Ga3AsBi2 (Cmc21) was studied in hybrid DFT (HSE06) (remark: doubtful: it includes the strain energy of another functional's geometry), where its formation enthalpy equals -0.13 eV per atom. Zr3NbSi2C2 (P3m1) was studied in revTPSS (remark: doubtful: it includes the strain energy of another functional's geometry), where its formation enthalpy equals -0.84 eV per atom. Mo2B3 (Imm2) was studied in DFT (PBEsol), where its formation enthalpy equals -0.44 eV per atom. tetragonal MnAlSn (#107) was studied in DFT (PBEsol), where its formation enthalpy equals 0.01 eV per atom. InGaAs2 (Pmc21) was studied in MS1 (remark: doubtful: it includes the strain energy of another functional's geometry), where its formation enthalpy equals -0.28 eV per atom. Cu2Sn (Fm-3m) was studied in hybrid DFT (HSE06), where its formation enthalpy equals 0.21 eV per atom. Within rSCAN, HfReB2 (Amm2) (remark: doubtful: it includes the strain energy of another functional's geometry) is found to have a formation enthalpy of -0.61 eV per atom. tetragonal MoPt₂Cu (#123) was studied in SevenNet-l3i5 (machine-learned potential), where its formation enthalpy equals -0.30 eV per atom. monoclinic CsRb₃K₂Tl₂Te₄ (#6) was studied in PET-OMat-S (machine-learned potential), where its formation enthalpy equals -0.82 eV per atom. cubic NaCa₄B₃N₆ (#229) was studied in LAK, where its formation enthalpy equals -1.30 eV per atom. YLiSTe (R-3m) was studied in r²SCAN+D3(BJ), where its formation enthalpy equals -1.85 eV per atom. orthorhombic Hg₄S₃Se (#31) was studied in DFT-LDA (remark: doubtful: it includes the strain energy of another functional's geometry), where its formation enthalpy equals -0.22 eV per atom. MgGeS2 (R-3m) was studied in DFT (PBEsol), where its formation enthalpy equals -0.83 eV per atom. Within AM05, tetragonal CoNiAu₂Sn₈ (#139) (remark: doubtful: it includes the strain energy of another functional's geometry) is found to have a formation enthalpy of -0.13 eV per atom. Within hybrid DFT (HSE06), orthorhombic Mg₅CdS₃Se₃ (#25) is found to have a formation enthalpy of -1.33 eV per atom. SrZnInGa2 (Imm2) was studied in rSCAN, where its formation enthalpy equals -0.42 eV per atom.